Crystal  Space group  Functional  ΔEf [eV per atom]
In6P4SbAs  C222  DFT-PBEsol  -0.16